Calculated properties

Compound	Space group	Theory	Result
Co₂Ni₅	#15	r2SCAN	site moments (Co) 2.03 μB
Ac₃NiAl₂O₉	#164	r2SCAN+U	site moments (Ni) 1.29 μB
Zr₃CoAl₃Ge₂	#189	r2SCAN	site moments (Zr) 0.08 μB; site moments (Co) 1.02 μB
Ag₃PuI₂F₆	#12	r2SCAN+U	site moments (Pu) 2.79 μB